Simulation summary

According to TASK, the near-interface indium dangling bond (backed by two phosphorus atoms and one oxygen atom) in a stack of Al2O3 on indium-terminated InP(001) (distance into InP from interface 1: 0.4 Å (upper cation-terminated (001) face of InP, Al2O3 overlayer)) (remark: one site in one model; the same calculation in HSE06 failed its lab check on Si and SiC) has a thermodynamic charge-state transition energy (0/-1) from the valence band top of InP of 1.39 eV.

According to HSE, Cu on C's site in 3C-SiC (F-43m) (remark: less sure for a partly filled d or f shell; a lower state may be missing; a charge may not be stable; this method missed its lab check) has an ε(+2/+1) − E_v of 1.35 eV and an E_c − ε(+2/+1) of 0.87 eV.

According to TASK on r²SCAN+rVV10 geometries, the short-circuited Pt/o-ZrO2/Pt heterostructure (polar Pca2_1 phase, all layers (111)-oriented) (single-domain slab with 6 cation planes, fcc platinum strained to fit it, atomically abrupt interfaces, polarization measured from the cubic fluorite structure) (remark: not checked against measurements) has an out-of-plane electric field in the film (negative when opposite to the polarization) of -0.7 MV/cm.

According to B2GP-PLYP-D3(BJ)//ωB97X-D3(BJ), the gas-phase ion-pair formation e⁻ + CoEt(CO)3 → Co(CO)3⁻ + C2H5⁺ + e⁻ (remark: not checked against measurements; the double hybrid and the other functionals disagree) has a thermochemical threshold at 0 K of 6.61 eV.